sinoite (Si2ON2), substitutional gadolinium impurity at the silicon site (GdSi) / r²SCAN / minimum Gd–O interatomic distance in charge state +3: 2.12 Å / Gd displacement from the ideal lattice site, charge state +3: 2.47 Å / minimum Gd–O interatomic distance in charge state 0: 2.08 Å / Gd displacement from the ideal lattice site, charge state 0: 0.97 Å / minimum Gd–O interatomic distance in charge state -1: 2.09 Å / Gd displacement from the ideal lattice site, charge state -1: 0.42 Å